Al, (111) film, about 9 Å thick, with In for the outermost Al
functional: PBEsol+SOC
remark: doubtful
density of states within about 0.2 eV of the Fermi level: 0.366 states/eV per atom

Ba-Sr-Ga-Al compound BaSrGa$_{3}$Al (P3m1, trigonal)
functional: PET-OMAD-S (machine-learned potential)
bulk modulus: 39 GPa

tungsten molybdenum silicide (W$_{3}$MoSi$_{8}$) (Immm, orthorhombic), (010)-oriented surface, 7.9 Å thin film
functional: DFT-PBE
surface energy: 2.39 J/m2

lutetium scandium nickel antimonide (LuScNi$_{2}$Sb$_{2}$) (R3m, rhombohedral)
functional: SevenNet-l3i5+D3(BJ) (machine-learned potential)
remark: without LO-TO splitting
top optical phonon: 231 cm-1

indium gallium aluminum arsenide (In$_{2}$Ga$_{2}$AlAs$_{5}$) (R3m, rhombohedral), (11$\bar{2}$0)-oriented surface, 6.3 Å thin film
functional: HSEsol
calculated band gap: 0.95 eV

platinum nickel silicide (PtNiSi) (F$\bar{4}$3m, cubic), (110)-oriented surface, 7.8 Å thin film
functional: DFT-PBE
mean distance to the nearest neighbour: 2.369 Å
distance between the film's outermost nuclei: 5.980 Å
shortest distance between two atoms: 2.344 Å

CuPt-ordered InAlP2 (R3m), (11-20) surface, 10.1 Å film
functional: MACE-MPA-0+D3(BJ) (machine-learned potential)
surface energy: 0.91 J/m2

Sb$_{4}$SeTe$_{5}$, neutral vacancy on the tellurium sublattice (VTe) (site 2 of 3) in a sheet, 20 atoms/cell
functional: HSE06@PBE
remark: doubtful
electron affinity: 4.29 eV